When Sr3As4 (No. 43) is calculated with r2SCAN+rVV10, the energy separation ΔE to the next valence band is 0.11 eV.
We ran r2SCAN+rVV10 on Hg3GeO2F6 (No. 164) and found that its energy separation ΔE to the next valence band is 0.09 eV.